Computed values

Crystal	System	Method	Remark	Ru 3d5/2 core-level shift with respect to the substrate line [eV]	Initial-state Ru 3d5/2 chemical shift referenced to the substrate signal [eV]	Core-hole screening contribution to the Ru 3d5/2 BE shift relative to the substrate signal [eV]
pristine RuAl (110) facet	surface Ru atom (bonded to 6 Al and 4 Ru, and to W of the adsorbate; 0.4 Å below the adsorbate-free surface's top heavy atom) beside intact adsorbed WF6, coverage 1.00 per nm²	r²SCAN ΔSCF on r²SCAN+rVV10 geometries	its lab check passed, but had no case like this; partly dissociated, with a bond stretched by over 18%; at best metastable, as a reacted form is lower	0.50	0.38	0.12